At the mBEEF level, Mn4NiC2As [P-6m2] (+1.6% biaxial strain in the (11-20) plane) shows a calculated energy gap of 0.0 eV.